Calculated properties

crystal & symmetry & system & functional & remark & result \\
\hline
α-quartz SiO2 & P3221 & Pt on Si's site, net spin 1 μB at charge +1 and 2 μB at charge 0 & DFT-HSE06 & the spin is unsure & E(+1/0) - E$_{VBM}$ 1.44 eV; E$_{CBM}$ - E(+1/0) 6.38 eV \\
sublimation Ga2(dmae)2(Me)4(s) → Ga2(dmae)2(Me)4(g) & - & molecular crystal, space group Pna21, hypothetical packing copied from the In analogue & rev-vdW-DF2 & this method missed its lab check on differences between like compounds & Δ_subE_ZPE -3.5 kJ mol⁻¹ \\